DFT results

Compound, Space group, Method, Formation energy from the elements [eV atom⁻¹]
Ti2Ta2SeS, Imma, r2SCAN+D3(BJ)-ATM, -0.98
PbCd2ZnSe4, Pm, BEEF-vdW, -0.54
MgPd2Ga, Cmcm, PET-OMat-S (machine-learned potential), -0.70
In2Ga2P3Sb, R3m, r²SCAN, -0.33